| compound | symmetry | system | method | result |
|---|---|---|---|---|
| ZnMn3O7 | R-3 | (01-15) surface, ending in O over O, Zn, O (out of MnO2), MnO (out of MnO2), Mn, O and MnO | r2SCAN+U | height of occupied surface states above the valence-band maximum (VBM) 0.73 eV; onset of empty surface states below the bulk CB edge 0.19 eV; scalar surface stress ½ Tr f (positive if tensile) -0.5 N/m |
| Ga2TiO5(011) slab | Cmcm, No. 63 | half a layer of O termination above GaTiO | r2SCAN meta-GGA | height of occupied surface states above the valence-band maximum (VBM) 0.25 eV; scalar surface stress ½ Tr f (positive if tensile) 2.7 N/m |
| monoclinic cesium tin trichloride(011) slab | - | Cl termination above Sn, Cl and Sn | r2SCAN+rVV10 | height of occupied surface states above the valence-band maximum (VBM) 0.59 eV; scalar surface stress ½ Tr f (positive if tensile) 0.1 N/m |
| CuNi2(PO4)2 | P21/c | (010) surface, ending in O (out of PO2) over PO (out of PO2), Ni, O, O, Cu, O, O, Ni and PO2 | r2SCAN+U | height of occupied surface states above the valence-band maximum (VBM) 0.97 eV; scalar surface stress ½ Tr f (positive if tensile) 1.7 N/m |